Task: estimate the DFT (r2SCAN) result for an O vacancy with 2 neighboring O replaced by 2 N, near the a-Al$_2$O$_3$/a-InGaZnO$_4$ interface (d$_{int}$ = 2.4 Å (in a-InGaZnO$_4$, from interface #1)) (remark: one site in one model; shallow levels aren't counted; involves a charge at which two N have bonded as N2 or its anion; a nearby site is lower; a lower state of another sort isn't counted; the defect moves or rebonds away from this site; includes a wider rearrangement of the stack).
Answer: stable charge with the Fermi level at the VBM of amorphous InGaZnO4 6 e

Q: What does HISS give for interstitial O near the interface of amorphous SiO2 on amorphous InGaZnO4 (model 2) (4.0 Å into the amorphous InGaZnO4 from interface 2, bonded to 2 In + 1 Zn at charge +2, bonded to 2 In + 1 Zn at charge -2) (remark: one site in one model; shallow levels aren't counted; the defect moves or rebonds away from this site)?
A: The stable charge with the Fermi level at the VBM of amorphous InGaZnO4 is 2 e and the stable charge with the Fermi level at the CBM of amorphous InGaZnO4 is -2 e.

Task: estimate the TASK result for O interstitial near the amorphous HfO$_2$/amorphous InGaZnO$_4$ interface (d = 0.0 Å from interface 1 into the a-HfO$_2$, bonded to 2 O (charge +2), bonded to 1 Ga, 1 Hf and 1 Zn (charge -2)) (remark: one site in one model; shallow levels aren't counted; includes a wider rearrangement of the stack; the defect moves or rebonds away from this site; its depth differs with its charge).
Answer: stable charge with the Fermi level at the VBM of amorphous InGaZnO4 1 e and stable charge with the Fermi level at the CBM of amorphous InGaZnO4 -2 e